rev-vdW-DF2 predicts that HgBr2 (#36) (under 1.5 GPa pressure) has a lowest zone-center optical phonon frequency (negative if imaginary) of 18.53 1/cm.

PET-OMat-S (machine-learned potential) gives HfMo5 (#65) (remark: without LO-TO splitting) a highest-frequency Γ mode without LO–TO splitting of 246 1/cm.

r²SCAN predicts that Ba2Ag4InSn3 (#115) has a bulk modulus B of 53 GPa.

vdW-DF2 gives MgCdPt4Ga2 (#65) an enthalpy of formation of -0.5 eV atom⁻¹.

HISS gives ZrMnIrGe (F-43m) a calculated E_gap of 1.8 eV.

r²SCAN gives ZnTe (#181) (under 2 GPa pressure) a directionally averaged hole effective mass (harmonic mean) of 0.287 m_0. Measurements on ZnTe (F-43m) at ambient pressure find a hole mass of 0.68 m_e.

r2SCAN+rVV10 gives C26H10N4Se4 (#2) a calculated E_gap of 0.4 eV.

r²SCAN predicts that InGaMgO4 (#160) (-1.6% isotropic strain within the (0001) plane) has an ε_⊥ (normal to the (0001) plane) of 1.500 %.

GGA-PBEsol predicts that C40 TaSi2 (#181) ([11-20] axis strained uniaxially by +2%) has a mean density of states in a window of roughly ±0.2 eV centred on E_F of 0.359 states/eV per atom, a strain energy of 6.143 meV atom⁻¹ and a σ (uniaxial, tension positive) of 6.770 GPa.

SevenNet-0+D3(BJ) (machine-learned potential) predicts that NaLaZr2O6 (#146) has an enthalpy of formation of -3.2 eV atom⁻¹.

TM gives SbSeO (#139) a cell volume per atom of 19 Å³ per atom.

N12 predicts that InGa4P3Sb2 (#44) ([001] axis strained uniaxially by +1.6%) (remark: doubtful: the gap is so narrow that the bands may be crossed or inverted) has a calculated E_gap of 0.0 eV.

HSE gives PbSi6C3Ge4 (R3m) a mean density of states in a window of roughly ±0.4 eV centred on E_F of 0.050 states/eV per atom.

HSE gives SrZn2O3 (Immm) a calculated direct band gap of 3.619 eV, a directionally averaged hole effective mass (harmonic mean) of 0.983 m_0, an isotropic shear modulus μ (Hill approximation) of 59.98 GPa, a polycrystalline Young's modulus (Hill) of 156.0 GPa, a Poisson's ratio (Voigt–Reuss–Hill average) of 0.300 and a polycrystalline longitudinal elastic wave velocity v_l of 5.935 km/s.

RPA@r2SCAN gives VNi7 (#187) (remark: doubtful: it includes the strain energy of another functional's geometry) an enthalpy of formation of -0.1 eV atom⁻¹.

SevenNet-l3i5+D3(BJ) (machine-learned potential) predicts that NaLiTa2O6 (#146) (ordered, space group R3, 23% unlike pairs) has an enthalpy of formation of -2.5 eV atom⁻¹.

mBEEF predicts that Cs2SrSnGeTe4 (#8) (cell parameters taken from Cs2SrSnGeSe4) has a directionally averaged hole effective mass (harmonic mean) of 0.447 m_0.

r²SCAN predicts that Ba2AuN (#63) (-1% isotropic strain within the (001) plane) has an a of 3.835 Å, a b-axis length of 19.79 Å, a unit-cell edge length c of 5.720 Å, a D_calc of 7.429 g/cc, an avg. NN distance r_NN of 2.844 Å and a shortest N–neighbor distance in the first coordination shell of 2.683 Å.

r2SCAN+D3(BJ) predicts that C3H3IN2O3 (#11) has an a of 6.956 Å, a b-axis length of 6.494 Å, a unit-cell edge length c of 7.194 Å, a D_calc of 2.590 g/cc, an avg. NN distance r_NN of 1.288 Å and an interaxial angle β in the conventional cell of 107.3 degrees.

PET-OMat-S (machine-learned potential) gives Sc2TeS (#160) (-1% isotropic strain within the (10-10) plane) a strain energy of 2.165 meV atom⁻¹ and a ⟨σ_∥⟩ (tension positive) of -1.669 GPa.

r²SCAN gives Cu2Al5 (R-3m) (+1.6% biaxial strain in the (0001) plane, other dimensions held) an avg. NN distance r_NN of 2.660 Å, a shortest Cu–neighbor distance in the first coordination shell of 2.592 Å and a longest Cu bond length in the first coordination shell of 2.822 Å.

rVV10 predicts that VHf2Se6 (#162) has a cell volume per atom of 24 Å³ per atom.

SevenNet-l3i5 (machine-learned potential) predicts that Cr3Pt4Cu (#123) (remark: not the ground state) has a lowest zone-center optical phonon frequency (negative if imaginary) of 48.72 1/cm.

GGA-PBEsol gives CuAuSn (I4/mmm) (+2% biaxial strain in the (001) plane) a cell volume per atom of 18 Å³ per atom.

GGA-PBEsol gives 18R-ZnS a D_calc of 4.205 g/cc, an avg. NN distance r_NN of 2.320 Å, an a of 3.787 Å, a unit-cell edge length c of 55.76 Å and an average nearest-neighbor distance at the 4-coordinate Zn site of 2.321 Å. As measured, it has a = 3.82, c = 46.8 Å (15R, hexagonal axes). As measured, ZnS (phase not stated) has a density of 4.09 g/cm³ (300 K).

r2SCAN+rVV10 predicts that Xe (#225) (under 4 GPa pressure) has an effective mass of electrons of 0.44 m_0.

mBEEF predicts that HfZr2NbO8 (#139) (remark: doubtful: it includes the strain energy of another functional's geometry) has an enthalpy of formation of -3.4 eV atom⁻¹.

r²SCAN gives Ca2CrVO6 (#12) (cell parameters taken from Ca2CrTaO6) a largest single-site spin moment (m_max) of 2.722 μ_B.

GGA-PBEsol gives LaNi4Ag (#216) a bulk modulus B of 141 GPa.

GGA-PBEsol predicts that ZrGeO4 (#119) has an elastic stiffness constant C33 of 257.9 GPa, an elastic stiffness constant C44 of 39.73 GPa, a Poisson's ratio (Voigt–Reuss–Hill average) of 0.361, a polycrystalline longitudinal elastic wave velocity v_l of 7.069 km/s, a transverse acoustic velocity v_T in polycrystalline form of 3.296 km/s and a Debye temperature derived from elastic moduli of 477.0 K.

GGA-PBEsol gives Y2Zr2Rh3 (#166) (+0.5% isotropic strain within the (0001) plane) a cell volume per atom of 21 Å³ per atom.

optB88-vdW gives Cu2HfP2 (P-3m1) (-1% biaxial strain in the (0001) plane) a cell volume per atom of 15 Å³ per atom.